DFT results

the reaction W(CO)6(g) + 18 H2(g) → W(s) + 6 CH4(g) + 6 H2O(g) was studied in r2SCAN+rVV10//rev-vdW-DF2 (remark: this method missed its lab check, putting depositions too far uphill), where its electronic contribution to the reaction energy equals -13.34 eV, its Gibbs free energy of reaction at 200 °C and 1 bar partial pressure of each gas equals -6.75 eV, its Gibbs free energy of reaction at 300 °C and 1 bar partial pressure of each gas equals -6.00 eV and its Gibbs free energy of reaction at 400 °C and 1 bar partial pressure of each gas equals -5.18 eV.